Computed values

LDA run on ruthenium diselenide [C2/m, no. 12], two-dimensional crystal, 2 monolayers finished: calculated minimum direct band gap = 0.740 eV
PBEsol run on CaRuCoSi2 [I-4m2, no. 119], neutral Ca monovacancy, periodic cell with 25 atoms finished: D(E) averaged from about 0.4 eV below to about 0.4 eV above EF = 0.513 states/eV per atom
MACE-MPA-0 (machine-learned potential) run on BaCo2B2 [I4/mmm, no. 139] finished: lowest ω_opt(Γ) (< 0 if imaginary) = 86.95 cm-1
PBEsol run on InGa4P4As [Cm, no. 8] finished: bulk modulus B0 = 77 GPa
r2SCAN run on FeSn2 [I4/mcm], Ti substituting for Fe, 1 in 8 (remark: not the ground state) finished: a-axis lattice constant = 6.683 angstrom, lattice parameter c = 5.306 angstrom, average nearest-neighbor distance at the 10-coordinate dopant site = 2.854 angstrom, relative variation of the volume per atom = 2.196 %
HSE06+D3(BJ) run on V2Pt2SSe7 [Pm, no. 6], neutral Se monovacancy (site 1 of 7), periodic cell with 24 atoms finished: cell spin magnetic moment = 3.997 μ_B, maximum local spin moment = 1.498 μ_B
r2SCAN run on Cr3Si-type Mo3Pt, Sc on the Mo site, substituted fraction x = 1/24 finished: a-axis lattice constant = 4.998 angstrom, average nearest-neighbor distance at the 14-coordinate dopant site = 2.930 angstrom, relative variation of the volume per atom = 0.776 %
HSE06+D3(BJ) run on TaNb2MoS8 [Pmm2, no. 25] finished: D(E) averaged from about 0.4 eV below to about 0.4 eV above EF = 0.400 states/eV per atom
HSE06 run on Co3NiSi8 [P4/mmm, no. 123], Mn on the Co site (site 1 of 2), substituted fraction x = 1/12 finished: D(E) averaged from about 0.4 eV below to about 0.4 eV above EF = 0.261 states/eV per atom
r2SCAN run on Hf2Nb3C2N3 [C2/m, no. 12], (100) slab, film thickness 18.4 Å finished: E_surf = 3.7 J/m²
HSE06 run on NaRhS2 [P-3m1, no. 164], (11-20) slab, film thickness 5.4 Å finished: calculated bandgap = 0.3 eV
HSE06 run on ScHfPd4Ga2 [P-6m2, no. 187], neutral interstitial O, periodic cell with 32 atoms finished: D(E) averaged from about 0.4 eV below to about 0.4 eV above EF = 0.408 states/eV per atom